Computed values

SevenNet-l3i5+D3(BJ) (machine-learned potential) run on I₂Mg₂Se in P3̄m1, No. 164, 2D sheet, 1L finished: energy of formation = -1.26 eV/atom